Simulation summary

rev-vdW-DF2//r²SCAN+rVV10 predicts that tricarbonyl(1,3-cyclohexadiene)ruthenium adsorbed on a full inhibitor layer of (dimethylamino)trimethylsilane (bound by SiMe3(NMe2) + H* → SiC3H9* + C2H7N; 0.7 per nm²) on methylated amorphous SiO2 with 2.8 Si-CH3/nm² and 1.4 OH/nm² (model of SiOCH) (supercell area of 1.45 nm²) (remark: not checked against measurements; one patch of a glass that a learned potential made; the slab may have a lower form) has a molecular adsorption energy (negative if bound) of -0.58 eV.
rev-vdW-DF2//r²SCAN+rVV10 gives H2O adsorbed on a full inhibitor layer of methanesulfonic acid (bound by MeSO3H + OH* → CH3SO3* + H2O; 4.2 per nm²) on a-HfO2 slab with 6.7 surface OH per nm² (supercell area of 1.19 nm²) (remark: r2SCAN+rVV10 missed its lab check on layers' densities and losses; one patch of a glass that a learned potential made) a molecular adsorption energy (negative if bound) of -0.81 eV.
ωB97M-V//r²SCAN+rVV10 predicts that bis(tert-butylimido)bis(dimethylamido)molybdenum adsorbed on a full inhibitor layer of aniline (bound by aniline + OH* → C6H6N* + H2O; 4.5 per nm²) on amorphous Al2O3 with 7.2 OH per nm² (1.11 nm² cell) (remark: not checked against measurements; crowded by its periodic images; one patch of a glass that a learned potential made; the slab has a lower form) has a molecular adsorption energy (negative if bound) of -0.94 eV.
rev-vdW-DF2//r²SCAN+rVV10 gives bis(cyclopentadienyl)dihydridomolybdenum adsorbed on a full inhibitor layer of acetylacetone (enol) (bound by Hacac → C5H7O2* + ½ H2; 2.7 per nm²) on clean (110) surface of tungsten (supercell area of 1.48 nm²) (remark: not checked against measurements) a molecular adsorption energy (negative if bound) of -0.48 eV.